DFT results

When WMo2N3 (P-3m1) is calculated with PET-MAD-S 1.6 (machine-learned potential) (remark: without LO-TO splitting), the highest Γ-point phonon frequency is 603 cm-1.
We ran GGA-PBE on Cd4Se3S (P-43m) (+1% biaxial strain in the (001) plane) and found that its elastic strain energy is 0.589 meV/atom and its average in-plane normal stress (+ tensile, − compressive) is 0.409 GPa.
When Li2HOI (Pnma) (+5.4% shear strain between [100] and [010]) is calculated with RPBE, the elastic strain energy is 0.892 meV/atom and the shear stress component is 0.254 GPa.
When PbMnTiO4 (I4mm) is calculated with LDA+U, the computed energy band gap is 0.00 eV.
When spinel CoRh$_2$O$_4$ ((001) biaxial strain, ε = -2%) is calculated with r2SCAN meta-GGA, the D$_{calc}$ is 7.222 g/cm3, the nearest-neighbor distance averaged over all atoms is 1.982 angstrom, the distance from oxygen to the closest atom in its first coordination shell is 1.958 angstrom, the longest O–X distance (X = first-shell neighbor) is 2.056 angstrom and the strain component in the direction normal to (001) is 2.359 %.
When LaPd$_2$Ge$_2$ (I4/mmm) is calculated with PET-OMAD-S (machine-learned potential), the volume is 18.9 Å³/atom.
We ran MACE-MPA-0 (machine-learned potential) on 1T-LiTiSe2 (P-3m1) and found that its volume is 18.6 Å³/atom.
When NaLaTi$_2$O$_6$ (P4/mmm) is calculated with GGA-PBEsol, the volume is 11.6 Å³/atom.
When Rb$_2$AuCuO$_2$ (C2/m) is calculated with r2SCAN meta-GGA, the bulk modulus is 22 GPa.
We ran PET-OMat-S (machine-learned potential) on Mg$_4$P$_2$Se (P4/mmm) and found that its formation enthalpy is -0.51 eV/atom.
We ran PBE+D3(BJ) on BiSbSe$_3$ (Cm) (remark: doubtful: the gap is so narrow that the bands may be crossed or inverted) and found that its computed energy band gap is 0.13 eV.
When Zr$_3$N$_4$ (Fd$\bar{3}$m) is calculated with GGA-PBE, the computed lowest direct bandgap is 0.742 eV. Experimentally, Zr3N4 (cubic (c-Zr3N4), I-43d) has a band gap of 1.6 eV.
When Si is calculated with r2SCAN meta-GGA (remark: without LO-TO splitting), the highest Γ-point phonon frequency is 516 cm-1. As measured, it has a highest zone-centre phonon of 520.2 cm⁻¹ (diamond, single crystal, 298 K, Raman scattering).
When Ba$_2$PbSnF$_8$ (P4mm) is calculated with SevenNet-l3i5+D3(BJ) (machine-learned potential), the G$_{VRH}$ is 12.96 GPa, the Young's modulus (Voigt–Reuss–Hill average) is 33.13 GPa, the second-order elastic constant C$_{11}$ is 87.26 GPa, the second-order elastic constant C$_{12}$ is 1.60 GPa, the second-order elastic constant C$_{13}$ is 18.76 GPa and the second-order elastic constant C$_{33}$ is 19.60 GPa.
When MnCdPI (P3m1) (fixed MnNiPI cell) is calculated with GGA-PBE, the DOS within ~0.2 eV of E$_F$ is 0.588 states/eV per atom, the ⟨v$_F$⟩ is 3.081 10⁵ m/s, the spin polarisation near the Fermi level is -9.83 % and the highest spin moment of any atom is 2.780 Bohr magnetons.
When SiGe (Imm2) (+1% biaxial strain in the (001) plane) is calculated with Tersoff (force field), the softest optical mode frequency at q = 0 (negative if unstable) is 115.0 cm-1.